crystal & case & method & remark & E$_{seg}$ relative to a substitutional site in bulk NiSi (negative if bound) [eV] \\
\hline
Ru on the Ni site at the (110) twin boundary in MnP-type NiSi & solute on the Ni site 2.9 Å away from the interface plane, boundary area of 0.68 nm² per solute atom & DFT (r2SCAN) & not checked against measurements & 0.13 \\